| crystal | system | theory | remark | kinetic energy of MgF₄ along the surface normal at t = 7.95 fs [eV] | kinetic energy of MgF₄ along the surface normal at t = 15.8 fs [eV] | kinetic energy of MgF₄ along the surface normal at t = 24.54 fs [eV] | kinetic energy of MgF₄ along the surface normal at t = 34.27 fs [eV] | kinetic energy of MgF₄ along the surface normal at t = 44.66 fs [eV] | kinetic energy of MgF₄ along the surface normal at t = 57.92 fs [eV] |
|---|---|---|---|---|---|---|---|---|---|
| initially bare MgO(100), then modified (O replaced by 2 F: 11.4 per nm²) | recoil ejection of MgF4 from the surface, kick along the outward normal to the group MgF4 as a whole with ligands that it shared with its neighbours, which has 1 Mg-F and 7 F-Mg bonds to the surface and whose Mg lies 0.45 Å below the highest atom, 1.41 nm² cell at 0 K, one trajectory after a recoil of 23.88 eV | r²SCAN molecular dynamics | the fragment may still share charge with the slab where its flight was stopped | 21.70 | 18.40 | 15.28 | 12.62 | 10.44 | 8.36 |